Computed values

[PBEsol] potassium aluminum oxide (K6AlO3) [P-1]: bulk modulus = 7 GPa
[r2SCAN] Re8CuAl5 intermetallic [P4mm]: bulk modulus = 250 GPa
[r²SCAN+rVV10] cesium nickel telluride (Cs2NiTe2) [Cmmm]: bulk modulus = 26 GPa
[r2SCAN] ZnSc8Hf6N15 [R3m]: bulk modulus = 228 GPa